First-principles data

At the r2SCAN+rVV10 level, C3H5CuN4S (P2_1/c, monoclinic) shows an energy above hull of 279 meV/atom, a cohesive energy of 4.33 eV/atom and a density of 2.26 g/cm³. According to r²SCAN, the W-Fe-Pt compound W2Fe3Pt4 (C2/m, monoclinic) has a nearest neighbours (W–Fe) of 2.61 Å, a nearest neighbours (Fe–Pt) of 2.66 Å and a nearest neighbours (Pt–Pt) of 2.71 Å. According to r2SCAN+rVV10, the barium tin antimonide BaSn3Sb2 (C2/m, monoclinic) has a states at the Fermi level per eV per atom of its element (Ba 5d) of 0.25, a states at the Fermi level per eV per atom of its element (Sn 5s) of 0.084, a states at the Fermi level per eV per atom of its element (Sn 5p) of 0.34, a states at the Fermi level per eV per atom of its element (Sb 5s) of 0.016 and a states at the Fermi level per eV per atom of its element (Sb 5p) of 0.32. According to r2SCAN+rVV10, the rubidium lanthanum magnesium telluride RbLaMgTe3 (Cmcm, orthorhombic) has a hole mass (along a) of 0.44 m_e, a hole mass (along b) of 1.9 m_e and a hole mass (along c) of 21 m_e. According to r²SCAN, Ba5TiN4F2 (Amm2, orthorhombic) has an electrons per atom (filled shells, Ba 5p) of 5.9, a band centre from the valence band top (filled shells, Ba 5p) of -13.02 eV, an electrons per atom (filled shells, Ti 3d) of 2.5, a band centre from the valence band top (filled shells, Ti 3d) of -1.83 eV, an electrons per atom (filled shells, N 2p) of 4.5 and a band centre from the valence band top (filled shells, N 2p) of -1.42 eV. According to r2SCAN shifted to the HSE06 gap, Tl2Ca4O6(CO3) (Imm2, orthorhombic) has a theoretical onset above band gap of 1.30 eV, an onset of direct absorption at 10 per μm of 4.13 eV, a direct absorption at 589 nm of 0.00 per μm and an efficiency of an ideal solar cell 0.5 μm thick by direct absorption of 0.1 %. At the r²SCAN level, SrAg9Bi2 (R-3m) shows a width of hyperbolic range of 0.00 eV and a mean interband ε2 from 800 to 2500 nm of 43. According to r²SCAN, RbLu(CO3)2 (C2/c, monoclinic) has a volume of 13.1 Å³ per atom. At the r²SCAN level, the calcium gold zinc germanide CaAuZnGe2 (I-4m2, tetragonal) shows a colour CIELAB (L*) of 73, a colour CIELAB (a*) of 1, a colour CIELAB (b*) of -7 and a colour CIELAB (C*) of 7. At the r²SCAN level, the Ca-La-Pt-In compound CaLaPt4In2 (P-6m2, hexagonal) shows a resistivity times mean free path along worst axis of 19.2 ×10⁻¹⁶ Ω m². At the r2SCAN+rVV10 level, the barium copper chromium telluride BaCuCrTe3 (Cmcm, orthorhombic) shows an electrons per atom (filled shells, Te 5s) of 1.8, a band centre from the Fermi level (filled shells, Te 5s) of -11.20 eV, an electrons per atom (filled shells, Te 5p) of 4.9 and a band centre from the Fermi level (filled shells, Te 5p) of -2.82 eV. At the HSE level, BaCaZnP2 (Cmc21) shows a theoretical band gap of 1.19 eV. At the r²SCAN level, the Pt-Cu-Al compound Pt6Cu3Al (P2_1/m, monoclinic) shows a states at the Fermi level per eV per atom of its element (Pt 5d) of 0.69, a states at the Fermi level per eV per atom of its element (Cu 3d) of 0.29 and a states at the Fermi level per eV per atom of its element (Al 3p) of 0.14. At the r²SCAN level, RbKSeO3 (P-3m1) shows a field gradient Vzz (Rb) of 1.43 ×10²¹ V/m², a field gradient's asymmetry (Rb) of 0.00, a quadrupole coupling size (Rb) of 4.61 MHz, a highest NQR line (Rb) of 2.31 MHz, a field gradient Vzz (Se) of -32.7 ×10²¹ V/m² and a field gradient's asymmetry (Se) of 0.00. According to r2SCAN+rVV10, the sodium silver gold bromide NaAgAu2Br6 (P1, triclinic) has a mean Bader charge (Na) of 0.88 e, a mean Bader charge (Ag) of 0.52 e, a mean Bader charge (Au) of 0.39 e and a mean Bader charge (Br) of -0.36 e. According to r²SCAN, Gd5As2O10Br (C2/m) has a largest spin moment within a sphere of 6.89 μB.